DFT results

Calculations on GaAl2Ge (R3m) with r²SCAN yield an interband ε2 (0.5 eV) of 25, an interband ε2 (0.75 eV) of 28, an interband ε2 (1 eV) of 37, an interband ε2 (1.25 eV) of 52, an interband ε2 (1.5 eV) of 38 and an interband ε2 (2 eV) of 43.

Calculations on SrCa2PdPt8 (R-3m) with r²SCAN yield an interband ε2 (3 eV) of 10 and an interband ε2 (5 eV) of 5.4.

Calculations on Ru5AlGe4 (P4/mmm) with r²SCAN yield an interband ε2 (3 eV) of 16 and an interband ε2 (5 eV) of 6.8.

Calculations on Sr2Ag7Al3 (P2/m) with r²SCAN yield an interband ε2 (0.5 eV) of 69, an interband ε2 (0.75 eV) of 45, an interband ε2 (1 eV) of 26, an interband ε2 (1.25 eV) of 19, an interband ε2 (1.5 eV) of 13 and an interband ε2 (2 eV) of 7.9.

With r²SCAN, we obtain for Ag5Au5Sn2 (C2/m) an interband ε2 (3 eV) of 6.3 and an interband ε2 (5 eV) of 4.3.

With r²SCAN, we obtain for Zn3In4 (P6/mmm) an interband ε2 (3 eV) of 5.7 and an interband ε2 (5 eV) of 1.1.

Calculations on CaAg3Sn3 (R-3) with r²SCAN yield an interband ε2 (3 eV) of 13 and an interband ε2 (5 eV) of 4.2.

With r²SCAN, we obtain for Y6C2Se3S (C2/m) an interband ε2 (3 eV) of 4.4 and an interband ε2 (5 eV) of 7.5.

Calculations on Y2Ag2Al3 (Cmcm) with r²SCAN yield an interband ε2 (3 eV) of 9.0 and an interband ε2 (5 eV) of 8.5.

With r²SCAN, we obtain for SrMg2Cu2Ge2 (R-3m) an interband ε2 (0.5 eV) of 6.8, an interband ε2 (0.75 eV) of 3.3, an interband ε2 (1 eV) of 1.5, an interband ε2 (1.25 eV) of 5.2, an interband ε2 (1.5 eV) of 11 and an interband ε2 (2 eV) of 14.

Calculations on Y3Au4In2 (Amm2) with r²SCAN yield an interband ε2 (3 eV) of 14 and an interband ε2 (5 eV) of 6.8.

Calculations on SrYPt2P2 (P-3m1) with r²SCAN yield an interband ε2 (0.5 eV) of 18, an interband ε2 (0.75 eV) of 11, an interband ε2 (1 eV) of 30, an interband ε2 (1.25 eV) of 34, an interband ε2 (1.5 eV) of 13 and an interband ε2 (2 eV) of 7.8.